Task: estimate the r²SCAN result for Ru4AlSi3 (space group I4/mmm).
Answer: nearest neighbours (Ru–Si) 2.49 Å and nearest neighbours (Ru–Al) 2.55 Å

Q: What does r²SCAN give for N4Sr4Ti (space group P-1, triclinic)?
A: The bulk modulus is 79 GPa.

Task: estimate the r²SCAN result for Sc8CoGa3 (space group P63mc).
Answer: resistivity times mean free path along worst axis 256 ×10⁻¹⁶ Ω m²

Task: estimate the r²SCAN+U result for Co3Pa(BO3)4 (space group C2).
Answer: mean Bader basin volume (Co) 8.8 Å³, mean Bader basin volume (Pa) 15.7 Å³, mean Bader basin volume (B) 1.5 Å³ and mean Bader basin volume (O) 12.8 Å³